First-principles data

PBE+SOC predicts that fcc Pd(001) surface (17.4 Å film) has a density of electronic states g(E) within roughly 0.2 eV on either side of the Fermi level of 2.070 states/eV per atom.
DFT-PBE gives Al2Ni (P-3m1, No. 164) a density of electronic states g(E) within roughly 0.4 eV on either side of the Fermi level of 0.437 states/eV per atom.